First-principles data

formula, symmetry, case, theory, result
cubic Cu, "Fm3̄m, no. 225", "W impurity on the (111) surface, 12.4 Å terraces separated by type-A steps on unreconstructed (557), with one W atom adsorbed in a threefold hcp terrace hollow for every 7.6 Å of step", PBEsol, local magnetic moment on W 2.4 μ_B
Zr, P63/mmc, "W migration by the vacancy mechanism, on Zr's site, paired with a vacancy of Zr", r2SCAN, μ(W) in the lowest-energy state 0.0 μ_B; relaxation volume in the lowest-energy state -20.3 Å3; d_min(W-Zr) in the lowest-energy configuration 2.97 Å